Relaxed structures from a DFT study of Co on Zr's site in free-standing monolayer 1T-ZrSe2

They can include metastable forms and reference structures, such as a clean host or a free molecule. Learned potentials proposed many of the starting structures, and made any amorphous part.

A slab (CoSe72Zr35, charge +1, net moment 2 μB), relaxed in r2SCAN+rVV10:
108
Lattice="22.7573 0 0 -11.3786 19.7084 0 0 0 19" pbc="T T F"
Se 5.655 1.084 7.926
Se 9.472 1.084 7.932
Se 13.285 1.085 7.933
Se 17.101 1.085 7.927
Se 3.758 4.35 7.936
Se 7.577 4.375 7.923
Se 11.379 4.376 7.921
Se 15.18 4.375 7.924
Se 18.998 4.351 7.937
Se 5.672 7.659 7.935
Se 9.478 7.667 7.92
Se 13.279 7.667 7.921
Se 17.084 7.659 7.935
Se -3.786 10.949 7.947
Se 3.786 10.95 7.947
Se 7.58 10.963 7.93
Se 11.379 10.959 7.918
Se 15.177 10.963 7.93
Se -5.689 14.243 7.944
Se 5.689 14.244 7.944
Se 9.487 14.27 7.914
Se 13.27 14.269 7.914
Se -7.579 17.526 7.927
Se -3.799 17.517 7.946
Se 0 17.513 7.946
Se 3.8 17.517 7.946
Se 7.581 17.527 7.927
Se 1.73 0.998 8.03
Se 21.025 1.001 8.03
Se 0 4.362 7.955
Se -1.888 7.652 7.954
Se 1.887 7.652 7.953
Se 0 10.944 7.953
Se -1.896 14.234 7.95
Se 1.897 14.233 7.951
Se 11.38 17.726 8.013
Co -0.001 0 9.501
Zr 3.751 -0.001 9.5
Zr 7.57 0.001 9.5
Zr 11.379 0 9.5
Zr 15.188 0.001 9.501
Zr 19.005 0.002 9.5
Zr 1.875 3.243 9.525
Zr 20.878 3.244 9.527
Zr 5.671 3.274 9.487
Zr 9.476 3.283 9.484
Zr 13.278 3.283 9.486
Zr 17.082 3.277 9.487
Zr 0.001 6.545 9.524
Zr -3.785 6.553 9.505
Zr 3.786 6.553 9.506
Zr 7.582 6.566 9.485
Zr 11.378 6.571 9.482
Zr 15.174 6.567 9.487
Zr -1.895 9.847 9.519
Zr 1.895 9.846 9.519
Zr -5.689 9.854 9.5
Zr 5.689 9.855 9.5
Zr 9.483 9.862 9.481
Zr 13.273 9.863 9.482
Zr -3.796 13.142 9.514
Zr 0 13.138 9.518
Zr 3.797 13.142 9.515
Zr -7.592 13.155 9.495
Zr 7.595 13.157 9.494
Zr 11.377 13.164 9.476
Zr -5.704 16.434 9.512
Zr -1.901 16.425 9.516
Zr 1.901 16.426 9.515
Zr 5.704 16.433 9.513
Zr -9.5 16.461 9.476
Zr 9.501 16.469 9.477
Se -0.001 1.982 10.989
Se 9.481 5.475 11.049
Se 13.274 5.475 11.05
Se 11.378 8.764 11.047
Se 9.491 12.057 11.047
Se 13.266 12.056 11.047
Se 11.379 15.346 11.046
Se -9.649 18.709 10.969
Se 9.646 18.71 10.972
Se 3.798 2.182 11.073
Se 7.578 2.192 11.054
Se 11.378 2.196 11.054
Se 15.178 2.192 11.055
Se 18.958 2.182 11.074
Se -1.892 5.44 11.086
Se 1.891 5.439 11.086
Se 5.689 5.465 11.056
Se 17.067 5.466 11.057
Se -3.799 8.746 11.07
Se 0 8.749 11.083
Se 3.798 8.745 11.07
Se 7.592 8.759 11.052
Se 15.165 8.759 11.053
Se -1.901 12.042 11.079
Se 1.9 12.042 11.08
Se -5.706 12.051 11.065
Se 5.706 12.05 11.065
Se -3.801 15.333 11.076
Se 0 15.332 11.079
Se 3.801 15.334 11.077
Se -7.619 15.358 11.064
Se 7.62 15.358 11.064
Se -5.723 18.624 11.074
Se -1.907 18.624 11.068
Se 1.906 18.624 11.068
Se 5.723 18.625 11.074

A slab (CoSe72Zr35, charge +1), relaxed in r2SCAN+rVV10:
108
Lattice="22.7573 0 0 -11.3786 19.7084 0 0 0 19" pbc="T T F"
Se 18.918 4.366 7.711
Se 0.132 4.412 7.792
Se -1.918 7.693 7.803
Se 21.007 0.827 7.892
Se 17.061 1.046 7.871
Se 3.894 4.371 7.95
Se 15.161 4.355 7.9
Se 5.733 7.649 7.945
Se 13.263 7.645 7.932
Se 1.967 7.688 7.868
Se 17.052 7.655 7.868
Se 7.593 10.929 7.932
Se 11.373 10.933 7.936
Se -3.825 10.982 7.886
Se -0.007 10.976 7.868
Se 3.818 10.963 7.907
Se 15.154 10.96 7.922
Se 1.885 14.248 7.917
Se 5.689 14.227 7.926
Se 9.473 14.207 7.926
Se -1.931 14.265 7.932
Se 7.583 17.448 7.893
Se 3.784 17.497 7.928
Se 9.419 1.09 8.026
Se 13.249 1.077 7.953
Se 7.573 4.352 8.044
Se 11.363 4.358 7.979
Se 9.483 7.639 7.975
Se -5.737 14.298 7.968
Se 13.258 14.271 7.963
Se -0.032 17.527 7.964
Se 11.363 17.512 7.958
Se -3.86 17.552 8.03
Se -7.648 17.67 8.12
Se 5.541 1.062 8.17
Se 1.514 1.013 8.532
Zr 20.811 3.271 9.094
Zr -0.031 6.613 9.311
Zr 17.07 3.234 9.407
Zr 18.956 6.576 9.39
Zr -1.905 9.877 9.411
Zr 1.882 9.886 9.422
Zr 7.66 19.659 9.391
Zr 13.281 3.266 9.508
Zr 2.044 3.546 9.49
Zr 11.4 6.572 9.533
Zr 15.184 6.55 9.467
Zr 3.865 6.697 9.5
Zr 13.273 9.849 9.493
Zr 5.722 9.914 9.499
Zr 9.488 9.854 9.516
Zr 17.045 9.864 9.457
Zr -3.814 13.137 9.489
Zr 3.788 13.146 9.482
Zr 11.363 13.135 9.493
Zr -0.01 13.161 9.465
Zr 7.604 13.173 9.498
Zr 15.123 13.156 9.518
Zr -1.922 16.427 9.53
Zr 1.891 16.422 9.504
Zr 5.693 16.411 9.502
Zr 9.5 16.455 9.499
Co 11.178 19.352 9.499
Zr 0.019 19.695 9.54
Zr 3.832 19.677 9.478
Zr 9.503 3.288 9.588
Zr 7.617 6.573 9.578
Zr -5.736 16.4 9.592
Zr 13.195 16.46 9.605
Zr -3.786 19.705 9.61
Zr 5.738 3.279 9.687
Zr -7.576 19.655 9.904
Se 0.122 1.814 10.462
Se -1.852 5.333 10.829
Se 19.126 2.213 10.878
Se 15.249 2.181 11.029
Se 17.128 5.434 10.968
Se 1.835 5.552 11.043
Se -3.768 8.704 10.972
Se -0.019 8.737 10.956
Se 15.192 8.737 11.033
Se -5.694 12.014 11.043
Se -1.91 12.022 11.019
Se 1.873 12.036 11.023
Se 5.73 18.619 11.032
Se 9.487 18.598 11.039
Se 11.421 2.179 11.112
Se 5.671 5.547 11.133
Se 9.507 5.482 11.132
Se 13.318 5.461 11.066
Se 3.756 8.792 11.055
Se 7.583 8.789 11.091
Se 11.394 8.757 11.081
Se 5.666 12.043 11.065
Se 9.474 12.041 11.07
Se 13.259 12.026 11.068
Se -7.626 15.297 11.126
Se -3.81 15.308 11.098
Se -0.012 15.311 11.065
Se 3.781 15.319 11.06
Se 7.565 15.309 11.071
Se 11.317 15.289 11.104
Se -9.788 18.599 11.109
Se -1.898 18.596 11.129
Se 1.914 18.606 11.074
Se 7.617 2.186 11.196
Se 3.744 2.322 11.199
Se -5.68 18.567 11.289

A slab (CoSe72Zr35, charge +1, net moment 2 μB), relaxed in r2SCAN+rVV10:
108
Lattice="22.7573 0 0 -11.3786 19.7084 0 0 0 19" pbc="T T F"
Se 5.652 1.072 7.917
Se 9.471 1.076 7.92
Se 13.287 1.076 7.92
Se 17.106 1.073 7.916
Se 0.001 4.373 7.942
Se 3.752 4.355 7.924
Se 7.575 4.373 7.903
Se 11.379 4.373 7.901
Se 15.185 4.374 7.905
Se 19.006 4.357 7.925
Se 5.667 7.661 7.929
Se 9.477 7.666 7.904
Se 13.283 7.667 7.906
Se 17.091 7.662 7.932
Se 7.576 10.962 7.926
Se 11.38 10.958 7.906
Se 15.184 10.963 7.929
Se 5.687 14.244 7.947
Se 9.485 14.274 7.918
Se 13.276 14.274 7.921
Se -7.592 17.519 7.929
Se -3.805 17.505 7.947
Se 0 17.502 7.944
Se 3.806 17.506 7.944
Se 7.594 17.519 7.926
Se 1.722 0.996 8.001
Se 21.038 0.997 8
Se -1.88 7.656 7.963
Se 1.88 7.655 7.962
Se 0 10.943 7.969
Se 3.781 10.95 7.955
Se -3.78 10.95 7.958
Se -5.686 14.244 7.952
Se -1.896 14.227 7.962
Se 1.896 14.228 7.96
Se 11.38 17.716 7.992
Zr 3.693 0.001 9.487
Zr 19.068 0.002 9.484
Zr -1.847 3.2 9.503
Zr 1.846 3.195 9.505
Zr 5.657 3.264 9.457
Zr 9.473 3.275 9.463
Zr 13.286 3.275 9.462
Zr 17.101 3.264 9.46
Zr -3.777 6.539 9.506
Zr 0.001 6.528 9.543
Zr 3.777 6.536 9.503
Zr 7.576 6.562 9.467
Zr 11.379 6.568 9.462
Zr 15.182 6.562 9.47
Zr -1.895 9.841 9.538
Zr 1.897 9.84 9.536
Zr -5.691 9.856 9.503
Zr 5.692 9.855 9.499
Zr 9.482 9.865 9.468
Zr 13.276 9.866 9.47
Zr -3.804 13.142 9.529
Zr 0.001 13.138 9.533
Zr 3.806 13.142 9.525
Zr -7.607 13.174 9.497
Zr 7.608 13.173 9.492
Zr 11.379 13.176 9.458
Zr -5.722 16.441 9.531
Zr -1.907 16.427 9.521
Zr 1.909 16.426 9.52
Zr 5.724 16.442 9.526
Zr -9.534 16.516 9.493
Zr 9.535 16.515 9.492
Zr -3.828 19.704 9.493
Zr 0.002 19.705 9.487
Zr 3.832 19.703 9.492
Co 11.379 19.702 9.495
Se 0 1.981 10.993
Se 7.575 2.196 11.037
Se 11.379 2.197 11.036
Se 15.183 2.195 11.037
Se 5.694 5.453 11.043
Se 9.483 5.47 11.029
Se 13.274 5.469 11.03
Se 17.064 5.453 11.045
Se 7.598 8.75 11.043
Se 11.379 8.756 11.032
Se 15.16 8.75 11.047
Se 9.497 12.049 11.04
Se 13.26 12.05 11.042
Se -9.651 18.712 10.992
Se 9.652 18.711 10.991
Se 3.791 2.18 11.059
Se 18.969 2.179 11.059
Se -1.897 5.424 11.081
Se 1.899 5.425 11.08
Se -3.803 8.738 11.075
Se 0.002 8.744 11.099
Se 3.806 8.738 11.072
Se -5.71 12.045 11.071
Se -1.901 12.042 11.094
Se 1.904 12.042 11.092
Se 5.712 12.044 11.067
Se -3.802 15.336 11.086
Se 0.001 15.337 11.086
Se 3.805 15.335 11.083
Se 11.379 15.337 11.057
Se -7.623 15.352 11.069
Se 7.624 15.351 11.065
Se -5.727 18.633 11.067
Se -1.905 18.629 11.062
Se 1.907 18.628 11.061
Se 5.73 18.632 11.064

A slab (CoSe72Zr35, charge +1, net moment 2 μB), relaxed in r2SCAN+rVV10:
108
Lattice="22.7573 0 0 -11.3786 19.7084 0 0 0 19" pbc="T T F"
Se 20.708 1.102 7.499
Se 18.83 4.476 7.687
Se 16.934 1.097 7.78
Se 0.187 4.397 7.822
Se 7.63 17.37 7.841
Se 15.095 4.406 7.93
Se -1.918 7.702 7.86
Se 1.977 7.678 7.928
Se -0.009 10.971 7.936
Se 3.763 17.503 7.927
Se 13.213 1.096 7.998
Se 3.905 4.352 8.037
Se 5.743 7.645 8.032
Se 13.242 7.677 8.049
Se 17.025 7.696 7.957
Se 3.829 10.945 7.969
Se 7.615 10.924 8.03
Se -3.832 10.988 7.99
Se 1.882 14.238 7.962
Se 5.709 14.191 7.958
Se 9.53 14.18 8.033
Se -1.939 14.261 8.025
Se -0.045 17.53 8.027
Se 9.416 1.098 8.113
Se 7.567 4.352 8.145
Se 11.337 4.38 8.069
Se 9.48 7.652 8.093
Se 11.383 10.953 8.096
Se 15.141 10.981 8.072
Se -5.742 14.295 8.116
Se -3.868 17.536 8.139
Se 13.27 14.302 8.185
Se 11.458 17.495 8.16
Se 5.545 1.045 8.286
Se -7.663 17.636 8.306
Se 1.481 0.965 8.572
Zr 20.759 3.241 8.936
Zr 19.014 0.03 9.085
Zr 17.044 3.271 9.355
Zr -0.043 6.587 9.357
Zr 18.962 6.564 9.449
Zr 15.179 6.565 9.549
Zr -1.904 9.866 9.489
Zr 1.881 9.87 9.48
Zr 3.787 13.147 9.517
Zr -0.005 13.151 9.533
Zr 1.894 16.422 9.536
Zr 5.687 16.435 9.459
Zr 3.825 19.688 9.496
Zr 13.274 3.267 9.57
Zr 2.048 3.515 9.575
Zr 11.398 6.566 9.648
Zr 3.855 6.674 9.571
Zr 13.277 9.848 9.645
Zr 5.713 9.894 9.58
Zr 17.056 9.853 9.573
Zr -3.803 13.13 9.607
Zr 7.588 13.141 9.573
Zr -1.906 16.424 9.623
Zr 9.46 16.389 9.56
Zr 0.015 19.698 9.61
Zr 9.501 3.285 9.685
Zr 7.615 6.568 9.684
Zr 9.496 9.847 9.652
Zr 11.382 13.129 9.692
Zr 15.147 13.143 9.686
Zr -5.705 16.4 9.746
Zr -3.785 19.703 9.703
Zr 5.739 3.269 9.785
Zr 13.255 16.439 9.904
Co 11.456 19.116 9.859
Zr -7.576 19.649 10.058
Se 0.065 1.791 10.404
Se 19.117 2.169 10.744
Se -1.872 5.283 10.809
Se 5.815 18.671 10.926
Se 15.269 2.187 11.036
Se 17.126 5.398 11.007
Se -0.01 8.711 11.011
Se 9.437 18.674 10.952
Se 1.825 5.544 11.103
Se -3.757 8.696 11.056
Se 3.753 8.787 11.124
Se -1.878 12.008 11.107
Se 1.894 12.032 11.076
Se 5.662 12.058 11.131
Se 0.026 15.31 11.129
Se 3.818 15.342 11.068
Se 7.536 15.352 11.107
Se 1.943 18.606 11.109
Se 11.429 2.176 11.19
Se 5.657 5.544 11.223
Se 9.5 5.477 11.239
Se 13.321 5.451 11.152
Se 11.385 8.749 11.216
Se 15.205 8.72 11.155
Se 7.561 8.786 11.197
Se -5.661 12.003 11.181
Se 9.434 12.042 11.2
Se 13.272 12.014 11.243
Se -3.764 15.3 11.221
Se -1.874 18.596 11.214
Se 7.619 2.185 11.296
Se 3.726 2.328 11.308
Se -7.551 15.266 11.331
Se 11.258 15.297 11.271
Se -5.63 18.575 11.407
Se -9.519 18.527 11.501

A slab (CoSe72Zr35, charge +1, net moment 4 μB), relaxed in r2SCAN+rVV10:
108
Lattice="22.7573 0 0 -11.3786 19.7084 0 0 0 19" pbc="T T F"
Se 20.768 1.038 7.642
Se 18.865 4.439 7.721
Se 16.983 1.084 7.831
Se 0.153 4.431 7.793
Se 15.129 4.386 7.926
Se -1.921 7.702 7.854
Se 1.965 7.691 7.901
Se 17.041 7.675 7.942
Se -0.011 10.972 7.912
Se 3.824 10.956 7.934
Se 1.88 14.243 7.935
Se 5.703 14.212 7.934
Se 7.614 17.412 7.867
Se 3.77 17.503 7.918
Se 13.219 1.094 7.969
Se 3.9 4.375 7.976
Se 11.352 4.376 8.025
Se 5.741 7.663 7.982
Se 9.489 7.652 8.037
Se 13.258 7.662 8.01
Se 7.617 10.934 7.982
Se 11.389 10.935 8.034
Se -3.828 10.979 7.963
Se 15.157 10.953 8.028
Se 9.516 14.189 7.987
Se -1.938 14.257 7.987
Se 11.444 17.415 8.032
Se -0.045 17.528 7.988
Se 9.413 1.097 8.058
Se 7.578 4.36 8.078
Se 13.287 14.239 8.093
Se -5.735 14.278 8.059
Se -3.863 17.538 8.078
Se 5.541 1.048 8.205
Se -7.649 17.643 8.208
Se 1.476 1.022 8.569
Zr 20.801 3.25 9.004
Zr 19.039 0.015 9.235
Zr 17.059 3.256 9.394
Zr -3.791 6.564 9.447
Zr -0.036 6.594 9.358
Zr 13.274 3.265 9.542
Zr 2.03 3.529 9.524
Zr 15.185 6.554 9.53
Zr 3.853 6.679 9.524
Zr -1.904 9.864 9.474
Zr 1.882 9.879 9.457
Zr 5.715 9.902 9.535
Zr 17.054 9.854 9.55
Zr -0.009 13.155 9.504
Zr 3.789 13.152 9.489
Zr 7.597 13.159 9.532
Zr 1.886 16.426 9.511
Zr 5.685 16.435 9.478
Zr 9.484 16.432 9.53
Zr 3.828 19.687 9.485
Zr 7.588 -0.001 9.646
Zr 9.492 3.284 9.627
Zr 7.614 6.571 9.619
Zr 11.399 6.563 9.6
Zr 9.494 9.849 9.595
Zr 13.28 9.84 9.598
Zr -3.805 13.127 9.57
Zr 11.38 13.125 9.61
Zr 15.142 13.141 9.637
Zr -1.919 16.427 9.577
Zr 0.016 19.7 9.566
Zr 5.722 3.279 9.701
Zr -5.719 16.394 9.67
Zr 13.23 16.432 9.752
Co 11.331 19.102 9.768
Zr -7.579 19.659 9.968
Se 0.118 1.837 10.461
Se 19.126 2.198 10.821
Se -1.861 5.307 10.839
Se 15.247 2.185 11.038
Se 17.123 5.413 11.014
Se -3.753 8.699 11.044
Se -0.004 8.733 11
Se 5.741 18.644 10.976
Se 9.368 18.605 11.049
Se 11.414 2.178 11.147
Se 13.31 5.451 11.122
Se 1.839 5.56 11.076
Se 15.199 8.72 11.126
Se 3.767 8.796 11.085
Se 7.566 8.787 11.144
Se -5.662 11.999 11.146
Se -1.883 12.021 11.081
Se 1.892 12.042 11.05
Se 9.446 12.041 11.145
Se 5.666 12.062 11.093
Se 0.009 15.317 11.096
Se 3.796 15.334 11.057
Se 7.546 15.334 11.085
Se 1.912 18.605 11.086
Se 7.606 2.192 11.227
Se 3.747 2.329 11.241
Se 5.664 5.543 11.163
Se 9.493 5.479 11.182
Se 11.382 8.748 11.165
Se 13.264 12.011 11.186
Se -7.57 15.272 11.242
Se -3.783 15.311 11.17
Se 11.288 15.29 11.197
Se -1.895 18.601 11.165
Se -5.656 18.577 11.338
Se -9.56 18.508 11.358

A slab (CoSe72Zr35, charge +1, net moment 4 μB), relaxed in r2SCAN+rVV10:
108
Lattice="22.7573 0 0 -11.3786 19.7084 0 0 0 19" pbc="T T F"
Se 17.02 1.096 7.817
Se 20.865 1.091 7.766
Se 18.939 4.418 7.816
Se 13.257 1.083 7.908
Se 3.783 4.335 7.946
Se 0.056 4.375 7.867
Se 7.564 4.36 7.944
Se 11.354 4.379 7.914
Se 15.138 4.397 7.863
Se -1.883 7.669 7.91
Se 1.903 7.656 7.929
Se 5.677 7.655 7.934
Se 9.47 7.67 7.925
Se 13.262 7.683 7.912
Se 17.068 7.684 7.906
Se 0.008 10.948 7.944
Se 3.794 10.947 7.939
Se -3.787 10.964 7.95
Se 7.586 10.962 7.934
Se 11.383 10.975 7.942
Se 1.9 14.226 7.945
Se 5.699 14.23 7.929
Se 9.514 14.263 7.944
Se 3.794 17.503 7.912
Se 7.616 17.47 7.867
Se 5.625 1.038 8.023
Se 9.459 1.077 7.955
Se 15.174 10.976 7.952
Se -1.898 14.234 7.975
Se -5.685 14.261 8.004
Se 13.291 14.316 8.021
Se -3.815 17.499 8.006
Se -0.011 17.504 7.952
Se 1.798 0.953 8.077
Se -7.592 17.521 8.084
Se 11.451 17.675 8.077
Zr 19.028 0.042 9.283
Zr 20.856 3.205 9.283
Zr 17.069 3.283 9.375
Co 0 0 9.499
Zr 1.844 3.187 9.502
Zr 5.658 3.254 9.521
Zr 9.47 3.279 9.5
Zr 13.273 3.278 9.453
Zr -3.777 6.546 9.458
Zr -0.004 6.523 9.481
Zr 3.774 6.529 9.499
Zr 7.573 6.56 9.49
Zr 11.375 6.57 9.478
Zr 15.175 6.573 9.451
Zr -1.888 9.837 9.501
Zr 1.902 9.834 9.509
Zr -5.687 9.852 9.499
Zr 5.692 9.851 9.498
Zr 9.482 9.867 9.49
Zr 13.273 9.867 9.498
Zr -3.791 13.131 9.549
Zr 0.009 13.133 9.522
Zr 3.811 13.142 9.509
Zr -7.597 13.158 9.542
Zr 7.61 13.173 9.498
Zr 11.388 13.18 9.519
Zr 1.915 16.424 9.503
Zr 5.726 16.448 9.481
Zr 9.539 16.517 9.502
Zr -3.816 19.706 9.544
Zr 0.001 19.705 9.503
Zr 3.82 19.704 9.46
Zr -5.687 16.421 9.625
Zr -1.89 16.424 9.551
Zr -9.473 16.497 9.716
Zr -7.647 19.662 9.718
Se -0.069 2.03 10.925
Se 18.975 2.182 10.917
Se 9.586 18.751 10.924
Se 15.199 2.204 10.997
Se -1.907 5.386 10.979
Se 17.068 5.442 10.996
Se 13.281 5.47 11.027
Se -3.79 8.727 11.047
Se 15.171 8.739 11.05
Se 1.925 18.625 11.05
Se 5.761 18.664 10.98
Se 3.768 2.232 11.136
Se 7.59 2.2 11.091
Se 11.395 2.199 11.052
Se 1.871 5.441 11.056
Se 5.684 5.474 11.071
Se 9.483 5.478 11.056
Se 0.001 8.728 11.057
Se 3.798 8.741 11.063
Se 7.589 8.756 11.059
Se 11.375 8.755 11.055
Se -5.684 12.018 11.094
Se -1.878 12.019 11.087
Se 1.914 12.032 11.074
Se 5.707 12.046 11.063
Se 9.479 12.047 11.069
Se 13.267 12.033 11.089
Se -3.755 15.305 11.138
Se 0.029 15.322 11.089
Se 3.82 15.341 11.058
Se 11.329 15.327 11.134
Se 7.601 15.365 11.055
Se -1.873 18.62 11.097
Se -7.555 15.285 11.184
Se -9.481 18.611 11.234
Se -5.638 18.606 11.185

A slab (CoSe72Zr35, charge +2, net moment 3 μB), relaxed in HSE06:
108
Lattice="22.7534 0 0 -11.3767 19.705 0 0 0 19" pbc="T T F"
Se 18.9 4.4 7.724
Se 20.829 0.958 7.761
Se 17.012 1.062 7.84
Se 0.135 4.441 7.8
Se -1.911 7.693 7.832
Se 13.231 1.081 7.928
Se 3.91 4.4 7.935
Se 15.148 4.364 7.882
Se 1.959 7.699 7.888
Se 5.732 7.666 7.937
Se 13.263 7.652 7.926
Se 17.055 7.663 7.881
Se 7.594 10.925 7.93
Se 11.378 10.931 7.945
Se -3.817 10.975 7.906
Se -0.006 10.971 7.89
Se 3.81 10.958 7.915
Se 15.158 10.953 7.94
Se 1.878 14.235 7.919
Se 5.679 14.208 7.917
Se 9.474 14.167 7.934
Se -1.928 14.255 7.946
Se 11.38 17.334 7.929
Se 7.573 17.422 7.869
Se 3.766 17.486 7.905
Se 9.426 1.088 8.003
Se 7.582 4.357 8.015
Se 11.36 4.362 7.957
Se 9.486 7.646 7.959
Se 13.273 14.246 8.003
Se -5.725 14.281 7.988
Se -3.854 17.532 8.025
Se -0.04 17.515 7.954
Se -7.636 17.652 8.146
Se 5.549 1.049 8.156
Se 1.51 1.105 8.535
Zr 20.813 3.244 9.066
Zr 7.637 19.676 9.333
Zr 17.064 3.24 9.386
Zr -0.032 6.595 9.356
Zr 18.963 6.559 9.409
Zr -1.907 9.861 9.438
Zr 1.879 9.873 9.449
Zr 13.276 3.261 9.487
Zr 2.062 3.57 9.499
Zr 15.184 6.546 9.455
Zr 11.396 6.559 9.515
Zr 3.864 6.692 9.502
Zr 9.489 9.844 9.514
Zr 13.276 9.839 9.501
Zr 5.718 9.904 9.5
Zr 17.05 9.851 9.474
Zr -3.815 13.128 9.509
Zr -0.019 13.148 9.482
Zr 3.78 13.139 9.483
Zr 11.37 13.126 9.517
Zr 15.13 13.145 9.541
Zr 7.595 13.155 9.499
Zr -1.924 16.423 9.541
Zr 1.881 16.417 9.495
Zr 5.681 16.409 9.479
Zr 9.484 16.43 9.499
Co 11.08 19.24 9.477
Zr 0.006 19.691 9.522
Zr 3.817 19.675 9.455
Zr 5.729 3.271 9.646
Zr 9.494 3.28 9.561
Zr 7.612 6.565 9.551
Zr -5.726 16.398 9.611
Zr -3.801 19.702 9.589
Zr 13.219 16.459 9.668
Zr -7.594 19.646 9.938
Se 0.202 1.858 10.467
Se -1.867 5.329 10.845
Se 19.101 2.212 10.853
Se 15.229 2.182 11.008
Se 17.108 5.428 10.973
Se -3.772 8.707 10.995
Se -0.018 8.745 10.985
Se 15.187 8.724 11.042
Se -1.903 12.019 11.04
Se 1.878 12.039 11.039
Se 5.696 18.616 10.996
Se 11.414 2.182 11.091
Se 5.69 5.547 11.113
Se 9.506 5.481 11.109
Se 13.31 5.458 11.05
Se 1.856 5.584 11.066
Se 11.39 8.745 11.077
Se 3.773 8.799 11.064
Se 7.586 8.78 11.084
Se -5.681 12 11.068
Se 5.664 12.04 11.068
Se 9.465 12.024 11.08
Se 13.26 12.006 11.091
Se -3.795 15.3 11.115
Se -0.005 15.312 11.07
Se 3.776 15.319 11.052
Se 7.529 15.289 11.063
Se 11.3 15.273 11.128
Se 9.321 18.526 11.065
Se -1.89 18.601 11.117
Se 1.906 18.604 11.056
Se 7.62 2.191 11.168
Se 3.78 2.339 11.202
Se -7.588 15.265 11.156
Se -9.583 18.523 11.235
Se -5.636 18.566 11.276

A slab (CoSe72Zr35, charge +1), relaxed in HSE06:
108
Lattice="22.7534 0 0 -11.3767 19.705 0 0 0 19" pbc="T T F"
Se 18.922 4.366 7.72
Se 0.141 4.415 7.824
Se -1.912 7.692 7.816
Se 20.994 0.832 7.905
Se 17.051 1.048 7.872
Se 15.162 4.355 7.898
Se 13.265 7.644 7.928
Se 1.965 7.692 7.882
Se 5.737 7.657 7.944
Se 17.057 7.652 7.872
Se 7.593 10.926 7.928
Se 11.374 10.928 7.932
Se -3.82 10.98 7.891
Se -0.007 10.976 7.875
Se 3.816 10.962 7.91
Se 15.156 10.954 7.92
Se 1.881 14.246 7.919
Se 5.684 14.222 7.925
Se 9.47 14.196 7.918
Se -1.93 14.263 7.938
Se 7.573 17.443 7.892
Se 3.779 17.494 7.927
Se 9.42 1.091 8.023
Se 13.244 1.077 7.952
Se 3.899 4.393 7.956
Se 7.577 4.356 8.04
Se 11.364 4.358 7.974
Se 9.485 7.64 7.971
Se -5.732 14.292 7.968
Se 13.26 14.261 7.961
Se -3.856 17.549 8.029
Se -0.034 17.524 7.966
Se 11.354 17.511 7.974
Se -7.641 17.668 8.119
Se 5.543 1.065 8.169
Se 1.492 1.06 8.547
Zr 20.801 3.272 9.105
Zr -0.033 6.623 9.332
Zr 17.062 3.234 9.409
Zr -3.8 6.578 9.399
Zr -1.905 9.879 9.418
Zr 1.882 9.891 9.427
Zr 7.65 19.657 9.39
Zr 13.279 3.266 9.501
Zr 2.073 3.595 9.517
Zr 15.184 6.549 9.461
Zr 11.403 6.571 9.525
Zr 3.878 6.718 9.506
Zr 13.274 9.845 9.487
Zr 5.726 9.919 9.498
Zr 9.492 9.852 9.512
Zr 17.043 9.864 9.456
Zr -3.812 13.134 9.492
Zr 3.785 13.147 9.479
Zr 11.365 13.129 9.488
Zr -0.011 13.162 9.469
Zr 7.6 13.164 9.49
Zr 15.121 13.152 9.512
Zr -1.921 16.425 9.533
Zr 1.888 16.42 9.503
Zr 5.686 16.408 9.497
Zr 9.483 16.428 9.489
Co 11.18 19.363 9.497
Zr 0.02 19.693 9.538
Zr 3.828 19.673 9.475
Zr 7.597 -0.001 9.602
Zr 9.506 3.291 9.58
Zr 7.623 6.576 9.574
Zr -5.732 16.394 9.585
Zr 13.196 16.454 9.598
Zr 5.749 3.284 9.68
Zr -7.565 19.652 9.898
Se 0.169 1.82 10.464
Se -1.853 5.333 10.837
Se 19.117 2.213 10.877
Se 15.241 2.18 11.024
Se 17.121 5.435 10.967
Se -3.768 8.706 10.974
Se -0.018 8.747 10.964
Se 15.191 8.735 11.027
Se -5.693 12.01 11.04
Se -1.91 12.024 11.021
Se 1.874 12.039 11.024
Se 5.72 18.612 11.026
Se 9.484 18.581 11.014
Se 11.42 2.182 11.104
Se 9.511 5.483 11.123
Se 13.316 5.461 11.056
Se 1.853 5.585 11.064
Se 5.681 5.551 11.126
Se 3.764 8.804 11.059
Se 7.587 8.79 11.085
Se 11.395 8.754 11.072
Se 5.668 12.044 11.061
Se 9.473 12.037 11.061
Se 13.259 12.021 11.06
Se -7.621 15.291 11.117
Se -3.812 15.308 11.096
Se -0.013 15.312 11.065
Se 3.778 15.316 11.056
Se 7.56 15.3 11.063
Se 11.315 15.28 11.091
Se -9.781 18.594 11.089
Se -1.901 18.597 11.125
Se 1.909 18.603 11.071
Se 7.622 2.188 11.187
Se 3.758 2.325 11.192
Se -5.679 18.566 11.28
